Simulation summary

GeO2 (C2/c) by r2SCAN meta-GGA => average QTAIM atomic volume of Ge 7.6 Å3, average QTAIM atomic volume of O 15.9 Å3
LaAu5In (P4/nmm) by r2SCAN meta-GGA => average QTAIM atomic volume of La 20.9 Å3, average QTAIM atomic volume of Au 21.4 Å3, average QTAIM atomic volume of In 16.0 Å3